First-principles data

Q: What does LDA (VWN) give for BaNiBr6 (No. 166)?
A: The density of states within about 0.2 eV of the Fermi level is 0.415 states/eV per atom.